DFT results

formula  space group  system  theory  remark  result
W3VGeSi7  No. 99  -  r2SCAN  -  phonon-limited resistivity at 300 K 24.4 μΩ cm
CdGaSn2  P4/mmm  on the lattice of InGaSn2  r2SCAN  -  mean distance to the nearest neighbour 3.200 Å; mean distance from the Cd site to its 12 nearest neighbours 3.334 Å
Y2NiMg  P4/mmm  -  r2SCAN  -  density of states within about 0.2 eV of the Fermi level 0.648 states/eV per atom; Drude plasma energy (mean over directions) 4.131 eV; Drude plasma energy (in the basal plane) 4.427 eV; Drude plasma energy (along c) 3.463 eV; resistivity times mean free path, ρλ (mean over directions) 14.54 10⁻¹⁶ Ω m²; resistivity times mean free path, ρλ (in the basal plane) 13.61 10⁻¹⁶ Ω m²
In2Ga2NSb3  No. 156  -  HSE06  -  volume 26.7 Å³/atom
SrGa3Si  No. 107  -  r2SCAN  -  density 5.212 g/cm³; lattice constant a 4.543 Å; mean distance from the Ga site to its first shell of neighbours 2.598 Å
Cu3BiS4  No. 121  -  TM  doubtful: it includes the strain energy of another functional's geometry  energy of formation -0.17 eV/atom
Na4SrP2  No. 166  -  PET-MAD-S 1.6 (machine-learned potential)  -  energy of formation -0.66 eV/atom
Bi2STeI2  P3m1  -  LDA  -  elastic constant C13 14.53 GPa; elastic constant C33 30.97 GPa; elastic constant C44 10.61 GPa; Poisson's ratio (Hill average) 0.283